DFT results

compound	space group	case	method	typical Mo–Mo nearest-neighbor distance [Å]	typical nearest-neighbor distance from Mo to Al [Å]	typical Al–Al nearest-neighbor distance [Å]
aluminum	Fm-3m, cubic	randomly distributed substitutional Mo on Al sites, c = 12.0/100 per lattice site	GGA-PBEsol	3.08	2.69	2.73